DFT results

Co (Fm-3m), step running along the [011] direction on the (100) facet, no reconstruction, monolayer-high, from the (11 -1 1) vicinal surface with 13.5 Å wide terraces | PBEsol (remark: the same calculation in r2SCAN+rVV10 missed its lab check) | step energy per repeat unit along the edge: 213 meV | E_step per unit length: 86.9 meV/Å